Simulation summary

DFT (r2SCAN) predicts that Ar bound to the Cu vacancy in copper dialuminide (CuAl<sub>2</sub>) [I4/mcm, no. 140] (Ar surrounded by 11 Al and 3 Cu, one Al atom transferred from the Al to the Cu sublattice) (remark: not checked against measurements; the small cell strains the interstitial, raising its energy) has a binding energy of interstitial Ar to the vacancy (positive if they attract, without zero-point energy) of 1.70 eV and a binding energy of interstitial Ar to the vacancy (positive if they attract, with zero-point energy) of 1.69 eV.
DFT (r2SCAN) gives Ar bound to the N vacancy in titanium(III) nitride (TiN) [Fm-3m, no. 225] (Ar coordinated by 6 Ti and 12 N) (remark: not checked against measurements; the small cell strains the interstitial, raising its energy) a binding energy of interstitial Ar to the vacancy (positive if they attract, without zero-point energy) of 6.62 eV and a binding energy of interstitial Ar to the vacancy (positive if they attract, with zero-point energy) of 6.63 eV.
DFT (r2SCAN) gives Ar trapped at a vacancy in Rh [Fm-3m] (Ar next to 12 Rh) (remark: not checked against measurements; the small cell strains the interstitial, raising its energy) a binding energy of interstitial Ar to the vacancy (positive if they attract, without zero-point energy) of 7.17 eV and a binding energy of interstitial Ar to the vacancy (positive if they attract, with zero-point energy) of 7.21 eV.